DFT results

monoclinic Bi6 Br1 Ni1 (Cm, #8); r²SCAN+rVV10, from the Fermi surface; average plasma frequency 2.20 eV